Q: What does transition-state theory with Eckart tunneling on CCSD(T)//ωB97X-D3(BJ) give for the formation of GeH3 and OH from GeH4 and a free O atom via gas-phase abstraction (remark: this method's rates of abstraction were about tenfold off measurements; its basis overbinds saddles with such heavy atoms, so the barrier is probably too low)?
A: The log10 k at 100 °C (high-pressure limit, k in cm³ molecule⁻¹ s⁻¹) is -12.5, the log10 k at 200 °C (high-pressure limit, k in cm³ molecule⁻¹ s⁻¹) is -12.0, the log10 k at 300 °C (high-pressure limit, k in cm³ molecule⁻¹ s⁻¹) is -11.7 and the log10 k at 400 °C (high-pressure limit, k in cm³ molecule⁻¹ s⁻¹) is -11.4.

Q: What does transition-state theory with Eckart tunneling on PBE0-D3(BJ)//ωB97X-D3(BJ) give for the gas-phase protolysis Si(OCH3)4 + CH3SH → Si(OCH3)3(SCH3) + CH3OH (remark: the same calculation in ωB97M-V missed its lab check on rates)?
A: The log10 k at 100 °C (high-pressure limit, k in cm³ molecule⁻¹ s⁻¹) is -32.1, the log10 k at 200 °C (high-pressure limit, k in cm³ molecule⁻¹ s⁻¹) is -28.4, the log10 k at 300 °C (high-pressure limit, k in cm³ molecule⁻¹ s⁻¹) is -26.0 and the log10 k at 400 °C (high-pressure limit, k in cm³ molecule⁻¹ s⁻¹) is -24.3.

Q: What does transition-state theory with Eckart tunneling on PBE0-D3(BJ)//ωB97X-D3(BJ) give for SiI2(CH3)2 + HI → SiI3CH3 + CH4 (gas-phase protonolysis) (remark: the same calculation in ωB97M-V missed its lab check on rates)?
A: The log10 k at 100 °C (high-pressure limit, k in cm³ molecule⁻¹ s⁻¹) is -37.5, the log10 k at 200 °C (high-pressure limit, k in cm³ molecule⁻¹ s⁻¹) is -32.5, the log10 k at 300 °C (high-pressure limit, k in cm³ molecule⁻¹ s⁻¹) is -29.2 and the log10 k at 400 °C (high-pressure limit, k in cm³ molecule⁻¹ s⁻¹) is -26.8.

Task: estimate the transition-state theory with Eckart tunneling on PW6B95-D3(BJ)//ωB97X-D3(BJ) result for the gas-phase protolysis Ti(N(CH3)2)2Cl2 + HCl → Ti(N(CH3)2)Cl3 + HN(CH3)2 (remark: the same calculation in ωB97M-V missed its lab check on rates; overstated, as the saddle lies below the reactants).
Answer: log10 k at 100 °C (high-pressure limit, k in cm³ molecule⁻¹ s⁻¹) -12.7, log10 k at 200 °C (high-pressure limit, k in cm³ molecule⁻¹ s⁻¹) -12.8, log10 k at 300 °C (high-pressure limit, k in cm³ molecule⁻¹ s⁻¹) -12.9 and log10 k at 400 °C (high-pressure limit, k in cm³ molecule⁻¹ s⁻¹) -13.0

Q: What does transition-state theory with Eckart tunneling on r²SCAN-D4//ωB97X-D3(BJ) give for the gas-phase protolysis of the hafnium complex Hf(N(CH3)2)4 by H2O2 to give Hf(N(CH3)2)3(OOH) + HN(CH3)2 (remark: the same calculation in ωB97M-V missed its lab check on rates; part of the path wasn't followed, so the barrier may be higher; overstated, as the saddle lies below the reactants)?
A: The log10 k at 100 °C (high-pressure limit, k in cm³ molecule⁻¹ s⁻¹) is -9.4, the log10 k at 200 °C (high-pressure limit, k in cm³ molecule⁻¹ s⁻¹) is -9.4, the log10 k at 300 °C (high-pressure limit, k in cm³ molecule⁻¹ s⁻¹) is -9.7 and the log10 k at 400 °C (high-pressure limit, k in cm³ molecule⁻¹ s⁻¹) is -10.2.

Q: What does transition-state theory with Eckart tunneling on ωB97M-V//ωB97X-D3(BJ) give for SiH(CH3)2(OH) + H2O → SiH(CH3)(OH)2 + CH4 (gas-phase protonolysis) (remark: this method missed its lab check on rates)?
A: The log10 k at 100 °C (high-pressure limit, k in cm³ molecule⁻¹ s⁻¹) is -37.1, the log10 k at 200 °C (high-pressure limit, k in cm³ molecule⁻¹ s⁻¹) is -32.5, the log10 k at 300 °C (high-pressure limit, k in cm³ molecule⁻¹ s⁻¹) is -29.4 and the log10 k at 400 °C (high-pressure limit, k in cm³ molecule⁻¹ s⁻¹) is -27.1.

Task: estimate the transition-state theory with Eckart tunneling on PW6B95-D3(BJ)//ωB97X-D3(BJ) result for Ta(NH2)3Cl2 + NH3 → Ta(NH2)4Cl + HCl (gas-phase protonolysis) (remark: the same calculation in ωB97M-V missed its lab check on rates).
Answer: log10 k at 100 °C (high-pressure limit, k in cm³ molecule⁻¹ s⁻¹) -20.4, log10 k at 200 °C (high-pressure limit, k in cm³ molecule⁻¹ s⁻¹) -18.9, log10 k at 300 °C (high-pressure limit, k in cm³ molecule⁻¹ s⁻¹) -17.9 and log10 k at 400 °C (high-pressure limit, k in cm³ molecule⁻¹ s⁻¹) -17.2

Task: estimate the transition-state theory with Eckart tunneling on PBE0-D3(BJ)//ωB97X-D3(BJ) result for the gas-phase conversion of WOF4 to WO(SiCl3)F3 via silylation by Si2Cl6 with release of SiCl3F (remark: not checked against measurements).
Answer: log10 k at 100 °C (high-pressure limit, k in cm³ molecule⁻¹ s⁻¹) -39.0, log10 k at 200 °C (high-pressure limit, k in cm³ molecule⁻¹ s⁻¹) -34.1, log10 k at 300 °C (high-pressure limit, k in cm³ molecule⁻¹ s⁻¹) -30.8 and log10 k at 400 °C (high-pressure limit, k in cm³ molecule⁻¹ s⁻¹) -28.4

Task: estimate the transition-state theory with Eckart tunneling on PW6B95-D3(BJ)//ωB97X-D3(BJ) result for SiH2Cl2 + PH3 → PH2SiH2Cl + HCl (gas-phase protonolysis) (remark: the same calculation in ωB97M-V missed its lab check on rates).
Answer: log10 k at 100 °C (high-pressure limit, k in cm³ molecule⁻¹ s⁻¹) -33.1, log10 k at 200 °C (high-pressure limit, k in cm³ molecule⁻¹ s⁻¹) -28.9, log10 k at 300 °C (high-pressure limit, k in cm³ molecule⁻¹ s⁻¹) -26.0 and log10 k at 400 °C (high-pressure limit, k in cm³ molecule⁻¹ s⁻¹) -23.9

Task: estimate the transition-state theory with Eckart tunneling on PBE0-D3(BJ)//ωB97X-D3(BJ) result for WOF4 + H2O2 → WO(OOH)F3 + HF (gas-phase protonolysis) (remark: the same calculation in ωB97M-V missed its lab check on rates).
Answer: log10 k at 100 °C (high-pressure limit, k in cm³ molecule⁻¹ s⁻¹) -18.4, log10 k at 200 °C (high-pressure limit, k in cm³ molecule⁻¹ s⁻¹) -17.4, log10 k at 300 °C (high-pressure limit, k in cm³ molecule⁻¹ s⁻¹) -16.8 and log10 k at 400 °C (high-pressure limit, k in cm³ molecule⁻¹ s⁻¹) -16.3

Task: estimate the transition-state theory with Eckart tunneling on PW6B95-D3(BJ)//ωB97X-D3(BJ) result for the gas-phase protolysis Ni(CH2CHCH2)Cp + H2O2 → Ni(OOH)Cp + CH3CHCH2 (remark: the same calculation in ωB97M-V missed its lab check on rates; needs a change of spin, so may be far slower; another path, which needs no crossing of spins, may set the rate).
Answer: log10 of the high-pressure-limit rate constant (cm³ molecule⁻¹ s⁻¹) for the triplet pathway at 100 °C -21.8, log10 of the high-pressure-limit rate constant (cm³ molecule⁻¹ s⁻¹) for the triplet pathway at 200 °C -20.0, log10 of the high-pressure-limit rate constant (cm³ molecule⁻¹ s⁻¹) for the triplet pathway at 300 °C -18.7 and log10 of the high-pressure-limit rate constant (cm³ molecule⁻¹ s⁻¹) for the triplet pathway at 400 °C -17.8

Task: estimate the transition-state theory with Eckart tunneling on PBE0-D3(BJ)//ωB97X-D3(BJ) result for the gas-phase protolysis Ta(OH)Br4 + H2O → Ta(OH)2Br3 + HBr (remark: the same calculation in ωB97M-V missed its lab check on rates).
Answer: log10 k at 100 °C (high-pressure limit, k in cm³ molecule⁻¹ s⁻¹) -14.6, log10 k at 200 °C (high-pressure limit, k in cm³ molecule⁻¹ s⁻¹) -14.4, log10 k at 300 °C (high-pressure limit, k in cm³ molecule⁻¹ s⁻¹) -14.2 and log10 k at 400 °C (high-pressure limit, k in cm³ molecule⁻¹ s⁻¹) -14.1

Task: estimate the transition-state theory with Eckart tunneling on r²SCAN-D4//ωB97X-D3(BJ) result for the ligand exchange Cu(acac)2 + SiCl4 → Cu(acac)Cl + SiCl3OC(CH3)(CHC(CH3)(O)) in the gas phase (acac: acetylacetonate) (remark: not checked against measurements).
Answer: log10 k at 100 °C (high-pressure limit, k in cm³ molecule⁻¹ s⁻¹) -22.9, log10 k at 200 °C (high-pressure limit, k in cm³ molecule⁻¹ s⁻¹) -21.4, log10 k at 300 °C (high-pressure limit, k in cm³ molecule⁻¹ s⁻¹) -20.4 and log10 k at 400 °C (high-pressure limit, k in cm³ molecule⁻¹ s⁻¹) -19.6

Q: What does transition-state theory with Eckart tunneling on PW6B95-D3(BJ)//ωB97X-D3(BJ) give for gas-phase ligand exchange between GeH2Cl2 and BH3 to form GeH3Cl and BH2Cl (remark: not checked against measurements)?
A: The log10 k at 100 °C (high-pressure limit, k in cm³ molecule⁻¹ s⁻¹) is -16.8, the log10 k at 200 °C (high-pressure limit, k in cm³ molecule⁻¹ s⁻¹) is -16.1, the log10 k at 300 °C (high-pressure limit, k in cm³ molecule⁻¹ s⁻¹) is -15.5 and the log10 k at 400 °C (high-pressure limit, k in cm³ molecule⁻¹ s⁻¹) is -15.1.

Q: What does transition-state theory with Eckart tunneling on PW6B95-D3(BJ)//ωB97X-D3(BJ) give for the gas-phase ligand exchange MoH2Cl2 + BH3 → MoH3Cl + BH2Cl (remark: not checked against measurements; in ωB97M-V at 300 °C it's limited by the products' separation, so only an upper bound; overstated, as the saddle lies below the reactants; the pair may be trapped as a complex)?
A: The log10 k at 100 °C (high-pressure limit, k in cm³ molecule⁻¹ s⁻¹) is -16.5, the log10 k at 200 °C (high-pressure limit, k in cm³ molecule⁻¹ s⁻¹) is -14.9, the log10 k at 300 °C (high-pressure limit, k in cm³ molecule⁻¹ s⁻¹) is -13.8 and the log10 k at 400 °C (high-pressure limit, k in cm³ molecule⁻¹ s⁻¹) is -13.0.

Q: What does transition-state theory with Eckart tunneling on PW6B95-D3(BJ)//ωB97X-D3(BJ) give for gas-phase ligand exchange between GeH4 and SiH2I2 to form GeH3I and SiH3I (remark: not checked against measurements)?
A: The log10 k at 100 °C (high-pressure limit, k in cm³ molecule⁻¹ s⁻¹) is -36.2, the log10 k at 200 °C (high-pressure limit, k in cm³ molecule⁻¹ s⁻¹) is -31.2, the log10 k at 300 °C (high-pressure limit, k in cm³ molecule⁻¹ s⁻¹) is -27.9 and the log10 k at 400 °C (high-pressure limit, k in cm³ molecule⁻¹ s⁻¹) is -25.6.

Q: What does transition-state theory with Eckart tunneling on PW6B95-D3(BJ)//ωB97X-D3(BJ) give for the gas-phase oxidative addition Pt(acac)2 + CH3OH → PtH(CH3O)(acac)2 (acac: acetylacetonate) (remark: the same calculation in ωB97M-V missed its lab check on rates; may be far slower at low pressure)?
A: The log10 k at 100 °C (high-pressure limit, k in cm³ molecule⁻¹ s⁻¹) is -41.6, the log10 k at 200 °C (high-pressure limit, k in cm³ molecule⁻¹ s⁻¹) is -35.8, the log10 k at 300 °C (high-pressure limit, k in cm³ molecule⁻¹ s⁻¹) is -32.0 and the log10 k at 400 °C (high-pressure limit, k in cm³ molecule⁻¹ s⁻¹) is -29.2.

Q: What does transition-state theory with Eckart tunneling on PW6B95-D3(BJ)//ωB97X-D3(BJ) give for the gas-phase reaction Hf(N(CH3)2)3Cp + cyclo[NHSiH2NHSiH2] → Hf(NHSiH2NHSiH2(cyclo[CHCHCHCHCH]))(N(CH3)2)3 (second reactant: a molecular model of a silazane ring of two Si; surface modeled: silicon nitride) (remark: not checked against measurements; another of the model's groups binds in the highest saddle, which may lie too low; a structure keeps a stray imaginary mode; part of the path wasn't followed, so the barrier may be higher)?
A: The log10 k at 100 °C (high-pressure limit, k in cm³ molecule⁻¹ s⁻¹) is -24.8, the log10 k at 200 °C (high-pressure limit, k in cm³ molecule⁻¹ s⁻¹) is -23.1, the log10 k at 300 °C (high-pressure limit, k in cm³ molecule⁻¹ s⁻¹) is -21.9 and the log10 k at 400 °C (high-pressure limit, k in cm³ molecule⁻¹ s⁻¹) is -21.1.

Q: What does transition-state theory with Eckart tunneling on PBE0-D3(BJ)//ωB97X-D3(BJ) give for the gas-phase protolysis CoCp2 + HCOOH → Co(HCOO)Cp + CpH (remark: the same calculation in ωB97M-V missed its lab check on rates; part of the path wasn't followed, so the barrier may be higher; needs a change of spin, so may be far slower; another path, which needs no crossing of spins, may set the rate)?
A: The lg(k/cm³ molecule⁻¹ s⁻¹) for reaction on the quartet spin surface at 400 °C and p → ∞ is -16.1.

Task: estimate the transition-state theory with Eckart tunneling on ωB97M-V//ωB97X-D3(BJ) result for the gas-phase protolysis SiHI2OCH3 + CH3OH → SiI2(OCH3)2 + H2 (remark: this method missed its lab check on rates).
Answer: log10 k at 100 °C (high-pressure limit, k in cm³ molecule⁻¹ s⁻¹) -29.7, log10 k at 200 °C (high-pressure limit, k in cm³ molecule⁻¹ s⁻¹) -26.7, log10 k at 300 °C (high-pressure limit, k in cm³ molecule⁻¹ s⁻¹) -24.7 and log10 k at 400 °C (high-pressure limit, k in cm³ molecule⁻¹ s⁻¹) -23.2

Q: What does transition-state theory with Eckart tunneling on PW6B95-D3(BJ)//ωB97X-D3(BJ) give for NbCl5 + HBr → NbBrCl4 + HCl (gas-phase protonolysis) (remark: the same calculation in ωB97M-V missed its lab check on rates)?
A: The log10 k at 100 °C (high-pressure limit, k in cm³ molecule⁻¹ s⁻¹) is -15.9, the log10 k at 200 °C (high-pressure limit, k in cm³ molecule⁻¹ s⁻¹) is -15.3, the log10 k at 300 °C (high-pressure limit, k in cm³ molecule⁻¹ s⁻¹) is -14.8 and the log10 k at 400 °C (high-pressure limit, k in cm³ molecule⁻¹ s⁻¹) is -14.5.

Task: estimate the transition-state theory with Eckart tunneling on PBE0-D3(BJ)//ωB97X-D3(BJ) result for the protolytic cleavage of a ligand from ReCl5 by (CH3)2NNH2 yielding Re(CH3N(CH3)NH)Cl4 and HCl in the gas phase (remark: the same calculation in ωB97M-V missed its lab check on rates; overstated, as the saddle lies below the reactants; strong spin-orbit coupling is left out).
Answer: log10 k at 100 °C (high-pressure limit, k in cm³ molecule⁻¹ s⁻¹) -9.5, log10 k at 200 °C (high-pressure limit, k in cm³ molecule⁻¹ s⁻¹) -9.5, log10 k at 300 °C (high-pressure limit, k in cm³ molecule⁻¹ s⁻¹) -10.0 and log10 k at 400 °C (high-pressure limit, k in cm³ molecule⁻¹ s⁻¹) -10.6

Task: estimate the transition-state theory with Eckart tunneling on PW6B95-D3(BJ)//ωB97X-D3(BJ) result for gas-phase ligand exchange between AlF3 and BBr3 to form AlBrF2 and BBr2F (remark: not checked against measurements; in ωB97M-V at 300 °C it's limited by collisions, so only an upper bound; overstated, as the saddle lies below the reactants).
Answer: log10 k at 100 °C (high-pressure limit, k in cm³ molecule⁻¹ s⁻¹) -9.6, log10 k at 200 °C (high-pressure limit, k in cm³ molecule⁻¹ s⁻¹) -9.5, log10 k at 300 °C (high-pressure limit, k in cm³ molecule⁻¹ s⁻¹) -9.5 and log10 k at 400 °C (high-pressure limit, k in cm³ molecule⁻¹ s⁻¹) -9.5

Task: estimate the transition-state theory with Eckart tunneling on r²SCAN-D4//ωB97X-D3(BJ) result for gas-phase ligand exchange between GaHF2 and SiH4 to form GaH2F and SiH3F (remark: not checked against measurements).
Answer: log10 k at 100 °C (high-pressure limit, k in cm³ molecule⁻¹ s⁻¹) -15.3, log10 k at 200 °C (high-pressure limit, k in cm³ molecule⁻¹ s⁻¹) -14.8, log10 k at 300 °C (high-pressure limit, k in cm³ molecule⁻¹ s⁻¹) -14.4 and log10 k at 400 °C (high-pressure limit, k in cm³ molecule⁻¹ s⁻¹) -14.1

Task: estimate the transition-state theory with Eckart tunneling on r²SCAN-D4//ωB97X-D3(BJ) result for the gas-phase protolysis HfF4 + CH3C(O)OH → Hf(CH3C(O)O)F3 + HF (remark: the same calculation in ωB97M-V missed its lab check on rates; overstated, as the saddle lies below the reactants).
Answer: log10 k at 100 °C (high-pressure limit, k in cm³ molecule⁻¹ s⁻¹) -10.4, log10 k at 200 °C (high-pressure limit, k in cm³ molecule⁻¹ s⁻¹) -11.0, log10 k at 300 °C (high-pressure limit, k in cm³ molecule⁻¹ s⁻¹) -11.5 and log10 k at 400 °C (high-pressure limit, k in cm³ molecule⁻¹ s⁻¹) -11.9

Q: What does transition-state theory with Eckart tunneling on PBE0-D3(BJ)//ωB97X-D3(BJ) give for WO2Cl2 + SiCl3 → WO2Cl + SiCl4 (abstraction, gas phase) (remark: not checked against measurements; strong spin-orbit coupling is left out)?
A: The log10 k at 100 °C (high-pressure limit, k in cm³ molecule⁻¹ s⁻¹) is -17.2, the log10 k at 200 °C (high-pressure limit, k in cm³ molecule⁻¹ s⁻¹) is -16.9, the log10 k at 300 °C (high-pressure limit, k in cm³ molecule⁻¹ s⁻¹) is -16.6 and the log10 k at 400 °C (high-pressure limit, k in cm³ molecule⁻¹ s⁻¹) is -16.4.

Q: What does transition-state theory with Eckart tunneling on PBE0-D3(BJ)//ωB97X-D3(BJ) give for the gas-phase ligand exchange between Ti(N(CH3)2)4 and SiH2I2 giving Ti(N(CH3)2)3I and SiH2IN(CH3)2 (remark: not checked against measurements; part of the path wasn't followed, so the barrier may be higher; overstated, as the saddle lies below the reactants)?
A: The log10 k at 100 °C (high-pressure limit, k in cm³ molecule⁻¹ s⁻¹) is -16.1, the log10 k at 200 °C (high-pressure limit, k in cm³ molecule⁻¹ s⁻¹) is -16.3, the log10 k at 300 °C (high-pressure limit, k in cm³ molecule⁻¹ s⁻¹) is -16.4 and the log10 k at 400 °C (high-pressure limit, k in cm³ molecule⁻¹ s⁻¹) is -16.5.

Q: What does transition-state theory with Eckart tunneling on r²SCAN-D4//ωB97X-D3(BJ) give for WCl5 + PH3 → W(PH2)Cl4 + HCl (gas-phase protonolysis) (remark: the same calculation in ωB97M-V missed its lab check on rates; strong spin-orbit coupling is left out)?
A: The log10 k at 100 °C (high-pressure limit, k in cm³ molecule⁻¹ s⁻¹) is -22.4, the log10 k at 200 °C (high-pressure limit, k in cm³ molecule⁻¹ s⁻¹) is -20.5, the log10 k at 300 °C (high-pressure limit, k in cm³ molecule⁻¹ s⁻¹) is -19.2 and the log10 k at 400 °C (high-pressure limit, k in cm³ molecule⁻¹ s⁻¹) is -18.2.

Q: What does transition-state theory with Eckart tunneling on PBE0-D3(BJ)//ωB97X-D3(BJ) give for the gas-phase silylation Ti(CH3)2Cp2 + Si2H6 → Ti(SiH3)(CH3)Cp2 + SiH3CH3 (remark: not checked against measurements; part of the path wasn't followed, so the barrier may be higher)?
A: The log10 k at 100 °C (high-pressure limit, k in cm³ molecule⁻¹ s⁻¹) is -40.4, the log10 k at 200 °C (high-pressure limit, k in cm³ molecule⁻¹ s⁻¹) is -35.0, the log10 k at 300 °C (high-pressure limit, k in cm³ molecule⁻¹ s⁻¹) is -31.5 and the log10 k at 400 °C (high-pressure limit, k in cm³ molecule⁻¹ s⁻¹) is -29.0.

Q: What does transition-state theory with Eckart tunneling on r²SCAN-D4//ωB97X-D3(BJ) give for the homogeneous gas reaction of IrH(PF3)3 with N2O yielding IrH(O)(PF3)3 and N2 by transfer of an oxygen atom (remark: the same calculation in ωB97M-V missed its lab check on rates; needs a change of spin, so may be far slower; strong spin-orbit coupling is left out; a far lower saddle may exist)?
A: The log10 of the high-pressure-limit rate constant (cm³ molecule⁻¹ s⁻¹) for the singlet pathway at 100 °C is -32.5, the log10 of the high-pressure-limit rate constant (cm³ molecule⁻¹ s⁻¹) for the singlet pathway at 200 °C is -28.6, the log10 of the high-pressure-limit rate constant (cm³ molecule⁻¹ s⁻¹) for the singlet pathway at 300 °C is -25.9 and the log10 of the high-pressure-limit rate constant (cm³ molecule⁻¹ s⁻¹) for the singlet pathway at 400 °C is -24.1.

Task: estimate the transition-state theory with Eckart tunneling on r²SCAN-D4//ωB97X-D3(BJ) result for the gas-phase abstraction step [Ru(cymene)(chd)] + CH3 → [Ru(cyclo[C(C(CH3)2)CHCHC(CH3)CHCH])(chd)] + CH4 (chd: 1,3-cyclohexadiene, cymene: p-cymene) (remark: not checked against measurements).
Answer: log10 k at 100 °C (high-pressure limit, k in cm³ molecule⁻¹ s⁻¹) -15.1, log10 k at 200 °C (high-pressure limit, k in cm³ molecule⁻¹ s⁻¹) -14.8, log10 k at 300 °C (high-pressure limit, k in cm³ molecule⁻¹ s⁻¹) -14.5 and log10 k at 400 °C (high-pressure limit, k in cm³ molecule⁻¹ s⁻¹) -14.3

Task: estimate the transition-state theory with Eckart tunneling on PW6B95-D3(BJ)//ωB97X-D3(BJ) (ωB97X-V for some structures) result for the gas-phase ligand exchange MoI4 + SiH2Cl2 → MoHI3 + SiHCl2I (remark: not checked against measurements).
Answer: log10 k at 100 °C (high-pressure limit, k in cm³ molecule⁻¹ s⁻¹) -24.9, log10 k at 200 °C (high-pressure limit, k in cm³ molecule⁻¹ s⁻¹) -22.8, log10 k at 300 °C (high-pressure limit, k in cm³ molecule⁻¹ s⁻¹) -21.4 and log10 k at 400 °C (high-pressure limit, k in cm³ molecule⁻¹ s⁻¹) -20.3